Na2CdS2 in Pbcn, element: Na, temperature: 600, vacancies: 2
functional: PET-MAD, by classical dynamics
remark: perhaps an upper limit
log₁₀ D*(Na) (value or upper bound, 600 K, 2% Na vacancies, uMLIP MD): -5.93 cm²/s